First-principles data

When Ir(210) [Fm-3m] (unreconstructed (110) vicinal) is calculated with RPBE on rescaled PBEsol geometries (remark: not checked against measurements), the surface energy σ is 2.79 J/m².

We ran LDA on r2SCAN+rVV10 geometries on a free-standing (100) film of 6 cation layers cut from polar orthorhombic (Pca21) ZrO2 (polar axis c, bare) (remark: not checked against measurements; it may have no barrier to the lower form; only metastable) and found that its surface energy σ (mean of both faces) is 1.74 J/m², its relative energy ΔE referenced to monoclinic P21/c bulk is 505.2 meV per cation and its unsigned vacuum potential jump ΔV_vac between opposite faces is 0.00 eV.

We ran PBEsol on r2SCAN+rVV10 geometries on a vacuum-separated Hf0.5Zr0.5O2 (110) slab containing 6 cation planes and constructed from the tetragonal structure (space group P42/nmc) (planes indexed in a 3.6 × 3.6 × 5.2 Å lattice, alternating hafnium and zirconium planes, oxygen adatoms bound as peroxide at 2 per 26 Å² on each face) (remark: not checked against measurements; it may have no barrier to the lower form; only metastable) and found that its surface energy σ (mean of both faces, relative to the crystal and free O2 at 0 K) is 1.67 J/m².

We ran LDA on rescaled PBEsol geometries on Ni(401) [Fm-3m] (unreconstructed (100) vicinal) (remark: not checked against measurements) and found that its surface energy σ is 3.05 J/m². Measurements on Ni (Fm-3m) find a mean surface energy of 2.28 J/m².